1. wurtzite AlN(0001) thin-film capacitor with its top and bottom W(110) electrodes shorted together, 6 cation planes thick, bcc W strained to fit the film, abrupt single-domain model, at the interface that the polarization points away from: r²SCAN+rVV10 (remark: not checked against measurements) areal density of N(film)–W(electrode) contacts 21.6 per nm², closest N(film)···W(electrode) contact 2.14 Å, mean contact distance d(N_film–W_electrode) 2.39 Å, areal density of Al(film)–W(electrode) contacts 24.0 per nm², closest Al(film)···W(electrode) contact 2.73 Å, mean contact distance d(Al_film–W_electrode) 3.00 Å
2. electron-induced dipolar dissociation of gaseous CoClBr2 into Cl⁻ and CoBr2⁺: PBE0-D3(BJ)//ωB97X-D3(BJ) (remark: not checked against measurements; a ground state's spin is unsure) thermochemical threshold at 0 K 8.44 eV